Calculated properties

Cd4CuO5 (space group I4/m, #87) by r²SCAN+U => D_calc 7.98 g/cc, formation energy with respect to competing phases 69 meV per atom
Sr2Co2ScN3 (space group C2/m) by r2SCAN => D_calc 5.08 g/cc, formation energy with respect to competing phases 155 meV per atom, crystal binding energy relative to isolated atoms 4.77 eV per atom
AlN (space group Fd-3, #203) by r2SCAN => D_calc 1.97 g/cc, formation energy with respect to competing phases 348 meV per atom, crystal binding energy relative to isolated atoms 5.47 eV per atom; vs measured: AlN (P63mc): density 3.3 g/cm³ (ceramic, 99% purity), cohesive energy 266 kcal/mol (atomization energy per formula unit)
LaInO3 (space group C2/m) by r2SCAN => D_calc 5.91 g/cc, crystal binding energy relative to isolated atoms 5.69 eV per atom
C2FeO6Rb (space group R-3, #148) by r²SCAN+U => D_calc 3.32 g/cc, formation energy with respect to competing phases -69 meV per atom
F3RbV (space group Pm-3m, #221) by r²SCAN+U => D_calc 4.37 g/cc, formation energy with respect to competing phases -25 meV per atom
Au3P6W2 (space group Pmn2_1, #31), treated as non-magnetic by r²SCAN+rVV10 => D_calc 10.70 g/cc, crystal binding energy relative to isolated atoms 4.67 eV per atom, Fermi-level density of states 0.22 per eV per atom
C6Nb (space group P6/mmm, #191) by r2SCAN => D_calc 4.37 g/cc, formation energy with respect to competing phases 533 meV per atom, crystal binding energy relative to isolated atoms 7.10 eV per atom, Fermi-level density of states 0.20 per eV per atom
Fe2GaB2 (space group I41/amd) by r2SCAN => D_calc 7.38 g/cc, crystal binding energy relative to isolated atoms 5.05 eV per atom, Fermi-level density of states 0.209 per eV per atom
BIrSc (space group C2/m, #12), treated as non-magnetic by r2SCAN => D_calc 10.21 g/cc, crystal binding energy relative to isolated atoms 6.61 eV per atom, Fermi-level density of states 0.397 per eV per atom
La3Nb2Ge2 (space group P4/nmm) by r2SCAN => D_calc 6.75 g/cc, formation energy with respect to competing phases 92 meV per atom, crystal binding energy relative to isolated atoms 5.19 eV per atom, Fermi-level density of states 0.58 per eV per atom
V4CrRh (space group P3m1) by r2SCAN => D_calc 7.62 g/cc, formation energy with respect to competing phases 58 meV per atom, crystal binding energy relative to isolated atoms 4.80 eV per atom, Fermi-level density of states 0.56 per eV per atom
N4Zr3 (space group Fd-3m, #227) by r2SCAN => D_calc 5.74 g/cc, crystal binding energy relative to isolated atoms 6.94 eV per atom; vs measured: N4Zr3 (cubic (c-N4Zr3), I-43d): density 7.15 g/cm³
Ni3AlSn (space group P2/m) by r2SCAN => D_calc 7.93 g/cc, formation energy with respect to competing phases 25 meV per atom, crystal binding energy relative to isolated atoms 4.54 eV per atom, Fermi-level density of states 0.38 per eV per atom
La3Sn (space group Pm-3m, #221) by r2SCAN => D_calc 6.91 g/cc, formation energy with respect to competing phases -1 meV per atom, crystal binding energy relative to isolated atoms 4.31 eV per atom, Fermi-level density of states 1.26 per eV per atom
Co8H15Li13Ni8 (space group I4/mmm, #139) by r2SCAN => D_calc 4.54 g/cc, formation energy with respect to competing phases 52 meV per atom, crystal binding energy relative to isolated atoms 3.22 eV per atom, Fermi-level density of states 0.33 per eV per atom
Cu2GeO6Zr (space group P-1, #2) by r2SCAN => D_calc 6.01 g/cc, formation energy with respect to competing phases 48 meV per atom, crystal binding energy relative to isolated atoms 5.38 eV per atom
Bi2O(SeO3)Se (space group P21) by r²SCAN+rVV10 => D_calc 7.86 g/cc, formation energy with respect to competing phases 92 meV per atom, crystal binding energy relative to isolated atoms 3.72 eV per atom
SiS3 (space group C2) by r²SCAN+rVV10 => D_calc 1.94 g/cc, formation energy with respect to competing phases 28 meV per atom, crystal binding energy relative to isolated atoms 4.05 eV per atom
Cu2O6W (space group P6_3/mcm, #193) by r2SCAN => D_calc 7.55 g/cc, formation energy with respect to competing phases 258 meV per atom, crystal binding energy relative to isolated atoms 4.76 eV per atom
Ag4MnO3S (space group P1) by r²SCAN+rVV10 => D_calc 6.98 g/cc, formation energy with respect to competing phases 62 meV per atom, crystal binding energy relative to isolated atoms 3.98 eV per atom, Fermi-level density of states 0.17 per eV per atom
RbTe2Ti (space group R-3m, #166) by r²SCAN+rVV10 => D_calc 5.17 g/cc, formation energy with respect to competing phases 41 meV per atom, crystal binding energy relative to isolated atoms 3.71 eV per atom, Fermi-level density of states 0.39 per eV per atom
Mn3NiY2 (space group R-3m, #166) by LDA => D_calc 7.70 g/cc, formation energy with respect to competing phases 159 meV per atom, Fermi-level density of states 1.17 per eV per atom
MnO4V (space group Imma, #74) by r²SCAN+U => D_calc 4.46 g/cc, formation energy with respect to competing phases 5 meV per atom
SSb2Se3Sn (space group P2_1/m, #11) by r²SCAN+rVV10 => D_calc 5.50 g/cc, formation energy with respect to competing phases 15 meV per atom, crystal binding energy relative to isolated atoms 3.23 eV per atom
BiCu8 (space group Pmma, #51) by r2SCAN => D_calc 9.79 g/cc, formation energy with respect to competing phases 152 meV per atom, crystal binding energy relative to isolated atoms 3.56 eV per atom, Fermi-level density of states 0.30 per eV per atom
calcite-type AlBO3 (space group R-3c) by r2SCAN => D_calc 3.60 g/cc, formation energy with respect to competing phases 2 meV per atom, crystal binding energy relative to isolated atoms 6.62 eV per atom
Cu2PtTi (space group I-4m2, #119) by r2SCAN => D_calc 11.41 g/cc, formation energy with respect to competing phases 44 meV per atom, crystal binding energy relative to isolated atoms 5.01 eV per atom, Fermi-level density of states 0.49 per eV per atom
MgNSc (space group P4/nmm, #129) by r2SCAN => D_calc 3.06 g/cc, formation energy with respect to competing phases 19 meV per atom, crystal binding energy relative to isolated atoms 4.94 eV per atom, Fermi-level density of states 0.17 per eV per atom
Rh (space group Fm-3m) by r2SCAN => D_calc 12.46 g/cc, formation energy with respect to competing phases 0 meV per atom, crystal binding energy relative to isolated atoms 5.44 eV per atom, Fermi-level density of states 1.24 per eV per atom; vs measured: density 12.4 g/cm³ (cubic), cohesive energy 5.98 eV per atom (heat of sublimation)
GeRh2Sn6 (space group P-3m1, #164), treated as non-magnetic by r2SCAN => D_calc 7.58 g/cc, crystal binding energy relative to isolated atoms 4.04 eV per atom, Fermi-level density of states 0.327 per eV per atom
NiSnTa (space group F-43m, #216) by r2SCAN => D_calc 11.25 g/cc, formation energy with respect to competing phases 142 meV per atom, crystal binding energy relative to isolated atoms 5.38 eV per atom, Fermi-level density of states 0.83 per eV per atom